Simulation summary

An O atom (bonded to 1 In and 2 Ga; 2.97 Å from the defect) at an O vacancy holding one H (charge +1; as H on metal; the missing O was bonded to 2 Ga and 2 Zn; nearest metals Ga at 1.8 Å, Ga at 1.9 Å, Zn at 2.6 Å, Zn at 3.3 Å and Zn at 3.6 Å) in amorphous InGaZnO4 of low density (5.24 g/cm³) was studied in LAK on r²SCAN geometries (remark: such values missed their lab check; a learned potential made the glass), where its nuclear quadrupole coupling constant C_Q of ¹⁷O equals 4.69 MHz.